DFT results

compound; space group; case; functional; net moment [μB/atom]
GaNiFe2 (100) surface; I4/mmm; t_film = 6.9 Å; HSE06; 1.64
CoIn; P6/mmm; -; PBEsol; 0.47
Cu5AgPt4; -; (101) thin film, ~8 Å slab cut parallel to {501} of the tetragonal parent structure, with Co occupying the outermost Cu sites; HSE06; 0.15
NiBa2F6; -; (0001) thin film, thickness: approx. 9 Å, indexing: ordered cell, substitution: Pb for outermost Ba; HISS; 0.22
RuBa2NaO6; -; (110) thin film, ~12 Å thick, outermost O replaced by S; PBEsol; 0.20
SnCoMg; P4/nmm; -; PBEsol; 0.05
Ni4Pd5Co4; I4/m; -; r2SCAN; 0.96
Al5Cu3NiCo (110) surface; P4mm; t_film = 6.2 Å; PBEsol; 0.00
CoMnSe2; P-4m2; 2D form, 3 monolayers; MVS; 1.60
Ga3NiCo2 (10-10) surface; P-3m1; t_film = 7.0 Å; r2SCAN; 0.36
VHfO4; I4_1md; -; TPSS; 0.17
Co2PtNiCu4; P3m1; (11-20) surface, 6.4 Å film; HSE06; 0.67